Mg4Sc5Al (space group P4/mmm), Cd substituting for Mg (14-fold site), 1 in 16 by MS-B86bl => mean density of states in a window of roughly ±0.4 eV centred on EF 0.862 states/eV per atom